Simulation summary

formula  symmetry  method  remark  result
CoBi3  P21/c  r2SCAN+rVV10  -  maximum local magnetic moment 0.61 μB; saturation magnetization 0.00 T; absolute spin polarisation at the Fermi level 0.00 %; magnetic energy difference ΔE = E_other − EFM (lowest-energy other order) -5 meV per magnetic atom
VLi2F6  R-3, No. 148  r2SCAN+rVV10  the magnetic order is undecided  maximum local magnetic moment 0.79 μB; saturation magnetization 0.13 T; magnetic energy difference ΔE = E_other − EFM (lowest-energy other order) 0.0 meV per magnetic atom